DFT results

Q: What does r2SCAN+D3(BJ) give for CuC2N3 (copper(I) dicyanamide) (space group No. 63) ([001]–[100] shear strain: +2.4%) (remark: doubtful)?
A: The hole eff. mass (directional harmonic avg.) is 1.008 m_0.

Task: estimate the DFT (r2SCAN) result for BAlN2 (space group Pca21) (+3% biaxial strain in the (001) plane, other dimensions held).
Answer: hole eff. mass (directional harmonic avg.) 0.663 m_0, strain-induced change in total energy 30.04 meV atom⁻¹ and average in-plane stress (tensile positive) 19.59 GPa

Q: What does DFT (PBEsol) give for Al5P2AsSb2 (space group No. 44)?
A: The hole eff. mass (directional harmonic avg.) is 0.241 m_0.

Q: What does optPBE-vdW give for C5H16N2O10P2 (space group P-1) (at 0.5 GPa) (remark: doubtful)?
A: The hole eff. mass (directional harmonic avg.) is 8.257 m_0.

Task: estimate the AK13 result for Bi2Ca2SrBaO (space group No. 107).
Answer: hole eff. mass (directional harmonic avg.) 0.338 m_0

In experiments on KMnCl3 (β, Pnma) at ambient pressure, the ordered moment is 3.78 μB (for Mn, spiral magnetic structure).
Task: estimate the DFT (LDA) result for KMnCl3 (space group Pm-3m) (at 4 GPa).
Answer: hole eff. mass (directional harmonic avg.) 0.891 m_0 and largest single-site spin moment (m_max) 4.079 Bohr magnetons

Q: What does DFT (r2SCAN) give for TaYCdSrO6 (space group No. 216) (remark: doubtful)?
A: The hole eff. mass (directional harmonic avg.) is 0.619 m_0.

Q: What does DFT (PBEsol) give for K3NaAg2SbBi (space group No. 44)?
A: The hole eff. mass (directional harmonic avg.) is 1.072 m_0 and the configurational energy relative to the ordered Pm structure containing 48% unlike pairs is 0.583 meV atom⁻¹.

Q: What does DFT (LDA) give for C2H4N2S2 (space group No. 14) (at 1 GPa) (remark: doubtful)?
A: The hole eff. mass (directional harmonic avg.) is 2.361 m_0.

Q: What does r2SCAN+rVV10 give for CTe2 (carbon ditelluride) (space group No. 62)?
A: The hole eff. mass (directional harmonic avg.) is 0.755 m_0.

Task: estimate the WC result for HfCa6S8 (space group No. 225) (uniaxial strain ε = +1.5% along [111]).
Answer: hole eff. mass (directional harmonic avg.) 0.627 m_0

Task: estimate the rev-vdW-DF2 result for ScSiSe3 (space group No. 148) (remark: doubtful).
Answer: hole eff. mass (directional harmonic avg.) 2.448 m_0

Task: estimate the DFT (PBEsol) result for Mo4ZrHfO16 (space group No. 5) (remark: doubtful).
Answer: hole eff. mass (directional harmonic avg.) 2.052 m_0

Task: estimate the GLLB-SC result for ZnCd5SSe5 (space group No. 156) (biaxially strained by -2% in the (0001) plane).
Answer: hole eff. mass (directional harmonic avg.) 0.304 m_0

Q: What does DFT (r2SCAN) give for BiGa2SbO8 (space group No. 71)?
A: The hole eff. mass (directional harmonic avg.) is 1.367 m_0, the VRH shear modulus G is 95.50 GPa, the E_VRH is 246.8 GPa, the ν (Hill average) is 0.292 and the longitudinal sound velocity vl (polycrystalline) is 6.660 km/s.

Task: estimate the TASK result for Pb2HfCaO6 (space group No. 99) (remark: doubtful).
Answer: hole eff. mass (directional harmonic avg.) 1.775 m_0

Q: What does rVV10 give for C5H8NO3PS (space group No. 14) (at 3 GPa) (remark: doubtful: two programs disagree under rVV10)?
A: The hole eff. mass (directional harmonic avg.) is 3.809 m_0.

Q: What does DFT (r2SCAN) give for LiYbO2 (lithium ytterbium oxide) (space group No. 141) (remark: doubtful)?
A: The hole eff. mass (directional harmonic avg.) is 0.834 m_0.

Q: What does DFT (r2SCAN) give for TlInF6 (space group R-3) (remark: doubtful)?
A: The hole eff. mass (directional harmonic avg.) is 2.192 m_0.

Q: What does TPSS give for ZrPbS3 (space group No. 221) (remark: doubtful)?
A: The hole eff. mass (directional harmonic avg.) is 0.772 m_0.

Task: estimate the DFT (PBEsol) result for ScHI2 (space group R3m).
Answer: hole eff. mass (directional harmonic avg.) 1.211 m_0

Q: What does DFT (r2SCAN) give for Al2GaIn3P6 (space group No. 21)?
A: The hole eff. mass (directional harmonic avg.) is 0.259 m_0.

Q: What does HSE12s give for BeO2 (space group Pa-3) (remark: doubtful)?
A: The hole eff. mass (directional harmonic avg.) is 1.023 m_0.

Q: What does MS2 give for Ga2Se2Te (space group I41md) (+1% biaxial strain in the (100) plane)?
A: The hole eff. mass (directional harmonic avg.) is 0.491 m_0, the strain-induced change in total energy is 0.822 meV atom⁻¹ and the average in-plane stress (tensile positive) is 0.534 GPa.

Task: estimate the PBEsol+D3(BJ) result for C28H26Ge2 (space group No. 2) (remark: doubtful).
Answer: hole eff. mass (directional harmonic avg.) 4.104 m_0

Q: What does revTPSS give for Pb2ZrBaO6 (space group No. 99) (remark: doubtful)?
A: The hole eff. mass (directional harmonic avg.) is 0.684 m_0.

Q: What does GLLB-SC give for beta-CuCNS (space group R3m) (-1.6% uniaxial strain along [11-20])?
A: The hole eff. mass (directional harmonic avg.) is 0.726 m_0.

Q: What does r2SCAN+D3(BJ) give for C2HCl5 (space group No. 14) (remark: doubtful)?
A: The hole eff. mass (directional harmonic avg.) is 2.496 m_0.

Q: What does TASK give for Bi2Sr5OS (space group No. 123)?
A: The hole eff. mass (directional harmonic avg.) is 0.310 m_0.

Q: What does r2SCAN+D3(BJ)-ATM give for hexaiodobenzene (periodobenzene) (ε_biax = -2.25% in the (001) plane, all other strains zero)?
A: The hole eff. mass (directional harmonic avg.) is 1.176 m_0, the strain-induced change in total energy is 2.719 meV atom⁻¹ and the average in-plane stress (tensile positive) is -0.837 GPa.

Q: What does mTASK give for PbMg2O4 (space group No. 12) (remark: doubtful)?
A: The hole eff. mass (directional harmonic avg.) is 2.571 m_0.

Q: What does r2SCAN+D3(BJ)-ATM give for GaY3O6 (space group No. 146) (remark: doubtful)?
A: The hole eff. mass (directional harmonic avg.) is 2.739 m_0.